Calculated properties

wurtzite-type GaN with neodymium substituted on 33.3% of the cation sites, unstressed, disorder represented by a single Ga32Nd16N48 quasirandom cell by GGA-PBEsol (remark: not checked against measurements) → c-axis longitudinal acoustic velocity with piezoelectric stiffening 5.83 km/s
In and La co-doped wurtzite AlN (16.7% and 16.7% of cation sites, respectively), unstressed, disorder represented by a single Al32In8La8N48 quasirandom cell by GGA-PBEsol → c-axis longitudinal acoustic velocity with piezoelectric stiffening 7.55 km/s
Be and Hf co-doped wurtzite GaN (16.7% and 16.7% of cation sites, respectively), unstressed, disorder represented by a single Ga32Be8Hf8N48 quasirandom cell by DFT-LDA (remark: not checked against measurements) → c-axis longitudinal acoustic velocity with piezoelectric stiffening 6.76 km/s
wurtzite-type ZnS with magnesium substituted on 33.3% of the cation sites, unstressed, disorder represented by a single Zn32Mg16S48 quasirandom cell by HSE (remark: not checked against measurements) → c-axis longitudinal acoustic velocity with piezoelectric stiffening 6.05 km/s
wurtzite-type GaN with lutetium substituted on 33.3% of the cation sites, (0001) film, εxx = εyy = +2%, single SQS cell (Ga32Lu16N48) by DFT-LDA (remark: not checked against measurements) → c-axis longitudinal acoustic velocity with piezoelectric stiffening 5.57 km/s
Ca and Nb co-doped wurtzite GaN (25% and 12.5% of cation sites, respectively), unstressed, disorder represented by a single Ga30Ca12Nb6N48 quasirandom cell by r²SCAN+rVV10 (remark: not checked against measurements) → c-axis longitudinal acoustic velocity with piezoelectric stiffening 5.59 km/s
wurtzite-type ZnO with cadmium substituted on 25% of the cation sites, (0001) film, εxx = εyy = 0%, single SQS cell (Zn36Cd12O48) by r²SCAN+rVV10 (remark: not checked against measurements) → c-axis longitudinal acoustic velocity with piezoelectric stiffening 5.82 km/s
Li and Ta co-doped wurtzite GaN (16.7% and 16.7% of cation sites, respectively), unstressed, disorder represented by a single Ga32Li8Ta8N48 quasirandom cell by DFT-LDA (remark: not checked against measurements; the gap is narrow, which makes responses unsure) → c-axis longitudinal acoustic velocity with piezoelectric stiffening 5.31 km/s